DFT results

| Compound | Symmetry | Case | Method | Theoretical lowest direct bandgap [eV] |
|---|---|---|---|---|
| Al2PBi | I-42d | +1.5% uniaxial strain along [001] | DSH | 1.562 |